1. Ag3ScAs2O8 (C2/m, monoclinic), at 2 gigapascals: SevenNet-0 (machine-learned potential) (remark: without LO-TO splitting) maximum zone-center phonon frequency (no LO-TO splitting) 817 1/cm
2. Sc2GeS (P63/mmc, hexagonal): HISS (remark: without LO-TO splitting) maximum zone-center phonon frequency (no LO-TO splitting) 333 1/cm
3. manganese monophosphide (MnP) (Cmcm, orthorhombic): r2SCAN (remark: without LO-TO splitting) maximum zone-center phonon frequency (no LO-TO splitting) 491 1/cm
4. Ge2C (I-4m2, tetragonal): r2SCAN (remark: without LO-TO splitting) maximum zone-center phonon frequency (no LO-TO splitting) 650 1/cm
5. PbCdK2O4 (P2/m, monoclinic): PBEsol (remark: without LO-TO splitting) maximum zone-center phonon frequency (no LO-TO splitting) 461 1/cm
6. YRbS2 (P-3m1, trigonal): r2SCAN (remark: without LO-TO splitting) maximum zone-center phonon frequency (no LO-TO splitting) 274 1/cm
7. Cd3SnSSe3 (R3m, rhombohedral): PET-OMat-S (machine-learned potential) (remark: without LO-TO splitting) maximum zone-center phonon frequency (no LO-TO splitting) 198 1/cm
8. ordered Mg0.25Hg0.75Te (P-4m2, tetragonal): PET-OMAD-S+D3(BJ) (machine-learned potential) (remark: without LO-TO splitting) maximum zone-center phonon frequency (no LO-TO splitting) 263 1/cm
9. CdNaKTe2 (I-4m2, tetragonal): r2SCAN+D3(BJ) (remark: without LO-TO splitting) maximum zone-center phonon frequency (no LO-TO splitting) 218 1/cm
10. CsVN2 (Fd-3m): LDA (remark: without LO-TO splitting) maximum zone-center phonon frequency (no LO-TO splitting) 1064 1/cm
11. lithium indium ditelluride (LiInTe2) (P-3m1, trigonal), at 6 gigapascals: r2SCAN (remark: without LO-TO splitting) maximum zone-center phonon frequency (no LO-TO splitting) 300 1/cm
12. HgTa5 (P4/mmm, tetragonal), in the Zr5Hg lattice: PBEsol (remark: without LO-TO splitting) maximum zone-center phonon frequency (no LO-TO splitting) 177 1/cm
13. NiAs-type aluminum monophosphide, at 2 gigapascals: PBEsol (remark: without LO-TO splitting) maximum zone-center phonon frequency (no LO-TO splitting) 444 1/cm
14. LaPdInGa2 (I-4m2): PBEsol (remark: without LO-TO splitting) maximum zone-center phonon frequency (no LO-TO splitting) 234 1/cm
15. V2HfSi6 (C222, orthorhombic): r2SCAN (remark: without LO-TO splitting) maximum zone-center phonon frequency (no LO-TO splitting) 427 1/cm
16. In7P2As3Sb2 (R3m), -2.25% uniaxial strain along [1-100], other dimensions held: PBEsol (remark: without LO-TO splitting) maximum zone-center phonon frequency (no LO-TO splitting) 311 1/cm
17. ZnNiY2Si2 (Pmm2, orthorhombic), at 7.5 gigapascals: PET-OMat-S (machine-learned potential) (remark: doubtful: it relaxed to a cell whose proportions differ from the given one's by over 8%; without LO-TO splitting) maximum zone-center phonon frequency (no LO-TO splitting) 380 1/cm
18. Sn3As2SeS5 (P1, triclinic): SOGGA (remark: without LO-TO splitting) maximum zone-center phonon frequency (no LO-TO splitting) 348 1/cm
19. ordered BaS0.25Se0.75 (R-3m, rhombohedral): r2SCAN (remark: without LO-TO splitting) maximum zone-center phonon frequency (no LO-TO splitting) 213 1/cm
20. Ag2Hf (P4/nmm, tetragonal): HISS (remark: without LO-TO splitting) maximum zone-center phonon frequency (no LO-TO splitting) 168 1/cm
21. SnAgRh2 (Fm-3m, cubic): PBEsol (remark: without LO-TO splitting) maximum zone-center phonon frequency (no LO-TO splitting) 203 1/cm
22. V3HfN2 (Amm2, orthorhombic): PBEsol (remark: without LO-TO splitting) maximum zone-center phonon frequency (no LO-TO splitting) 646 1/cm
23. SrBO3 (P1, triclinic): r2SCAN (remark: without LO-TO splitting) maximum zone-center phonon frequency (no LO-TO splitting) 1439 1/cm
24. Sn2BaO3 (C2/c, monoclinic): PET-OMat-S (machine-learned potential) (remark: without LO-TO splitting) maximum zone-center phonon frequency (no LO-TO splitting) 565 1/cm
25. BiSb3O8 (C2, monoclinic), (001)-plane biaxial strain: +1%: r2SCAN (remark: without LO-TO splitting) maximum zone-center phonon frequency (no LO-TO splitting) 780 1/cm
26. ScRhPt2 (P4/mmm): SevenNet-0 (machine-learned potential) (remark: without LO-TO splitting) maximum zone-center phonon frequency (no LO-TO splitting) 183 1/cm
27. AuPtTi (P4/nmm, tetragonal): MACE-MPA-0 (machine-learned potential) (remark: without LO-TO splitting) maximum zone-center phonon frequency (no LO-TO splitting) 223 1/cm
28. Cu3AsS4 (P-43m, cubic), (111)-plane biaxial strain: +3%: r2SCAN (remark: without LO-TO splitting) maximum zone-center phonon frequency (no LO-TO splitting) 310 1/cm
29. In2Al2As3Sb (Amm2): PBEsol (remark: without LO-TO splitting) maximum zone-center phonon frequency (no LO-TO splitting) 338 1/cm
30. Au3In (Pmmn), -3% uniaxial strain along [001], other dimensions held: r2SCAN (remark: without LO-TO splitting) maximum zone-center phonon frequency (no LO-TO splitting) 162 1/cm
31. cadmium dichloride (CdCl2) (I-42d, tetragonal): r2SCAN (remark: without LO-TO splitting) maximum zone-center phonon frequency (no LO-TO splitting) 277 1/cm
32. ordered MgS0.8Se0.2 (R3m, rhombohedral): SevenNet-l3i5 (machine-learned potential) (remark: without LO-TO splitting) maximum zone-center phonon frequency (no LO-TO splitting) 392 1/cm